First-principles data

ThIrSi$_{3}$ [I4mm], point defect Si$_{Ir}$ (q = 0), -2% biaxial strain in the (001) plane of the ordered structure, 25-atom supercell, referenced to the pure elements by MACE-MPA-0 (machine-learned potential) => formation energy 3.9 eV
Ru$_{4}$Rh$_{3}$ [P6$_{3}$/m], point defect V$_{Rh}$ (q = 0), Ru-rich limit, 28-atom supercell by DFT (LDA) (remark: doubtful: it includes the strain energy of another functional's geometry) => formation energy 2.6 eV
Sr$_{2}$LaNbN$_{4}$ [Pmn2$_{1}$], point defect V$_{Nb}$ (q = 0), 32-atom supercell, elemental reference states by DFT (r2SCAN) => formation energy 13.1 eV
TaPt$_{3}$Se$_{8}$ [P-3m1], point defect V$_{Pt}$ (q = 0) (site 1 of 2), 36-atom supercell, elemental reference states by r²SCAN+D3(BJ) => formation energy 3.8 eV
ZrTa$_{2}$WC$_{4}$ [I-4m2], point defect V$_{W}$ (q = 0), 32-atom supercell, elemental reference states by DFT-PBEsol => formation energy 3.1 eV
Sc$_{2}$HfPd$_{3}$Ge$_{3}$ [Amm2], point defect V$_{Ge}$ (q = 0) (next to 2 Hf, 3 Pd and 4 Sc), 36-atom supercell, elemental reference states by PET-OMAD-S (machine-learned potential) => formation energy 2.9 eV
ordered Ge$_{0.75}$Si$_{0.25}$ [P3], point defect V$_{Si}$ (q = 0) (site 2 of 3), Ge-rich limit, 72-atom supercell by hybrid DFT (HSE06) (remark: doubtful: it includes the strain energy of another functional's geometry) => formation energy 3.1 eV
PtCu$_{8}$ [I4/mmm], point defect O$_{i}$ (q = 0), 27-atom supercell, elemental reference states by DFT-PBEsol => formation energy 0.3 eV
SnGeSi$_{2}$O$_{8}$ [P2/m], point defect V$_{Si}$ (q = 0), 48-atom supercell, elemental reference states by hybrid DFT (HSE06) (remark: doubtful: it includes the strain energy of another functional's geometry) => formation energy 15.0 eV
ordered Mg$_{0.5}$Zn$_{0.5}$O [C222], point defect V$_{O}$ (q = 0) (site 1 of 2), 24-atom supercell, elemental reference states by DFT (LDA) (remark: doubtful: it includes the strain energy of another functional's geometry) => formation energy 5.1 eV
Ca2ZnNSb [P4/mmm], neutral Ca vacancy, 30-atom cell, from the pure elements by PET-MAD-S 1.6 (machine-learned potential) => formation energy 3.3 eV
MgZr$_{3}$Ni$_{8}$ [Cm], point defect V$_{Zr}$ (q = 0) (next to 3 Mg, 12 Ni and 1 Zr), 36-atom supercell, elemental reference states by DFT (r2SCAN) => formation energy 1.9 eV
Sb$_{2}$STe$_{2}$ [P-1], point defect V$_{Te}$ (q = 0) (site 1 of 3), 30-atom supercell, elemental reference states by MS0 (remark: doubtful: it includes the strain energy of another functional's geometry) => formation energy 1.2 eV
Sc5Pd4Si6 [C2/m], neutral Si vacancy (next to 2 Pd, 6 Sc and 1 Si), 30-atom cell, from the pure elements by SevenNet-l3i5 (machine-learned potential) => formation energy 2.0 eV
Ga$_{7}$AlN$_{5}$As$_{3}$ [Cm], point defect Ga$_{As}$ (q = 0) (site 1 of 3), 32-atom supercell, elemental reference states by hybrid DFT (HSE06) (remark: doubtful: it includes the strain energy of another functional's geometry) => formation energy 1.5 eV
niobium rhenium selenide Nb3ReSe8, neutral Se vacancy (V_{Se}) (site 2 of 4) in a sheet, 36-atom cell, from the pure elements by hybrid DFT (HSE06) (remark: doubtful: it includes the strain energy of another functional's geometry) => formation energy 2.9 eV